DFT results

[r²SCAN+rVV10] Si2N2O in non-crystalline form, reaction Si-N + CH3OH → Si-OCH3 + H-N of one molecule with one Si-N bond, one bond picked for low TS energy, r = 1.72 Å, attacked Si coordination: 1 O + 3 N, leaving N coordination: 3 Si (87°, 122° to the bond) (remark: a learned potential made the glass; the attacked bond doesn't fully break): calculated zone-center band gap of the transition-state supercell = 3.25 eV, calculated Γ–Γ gap of the periodic cell in the product configuration = 3.27 eV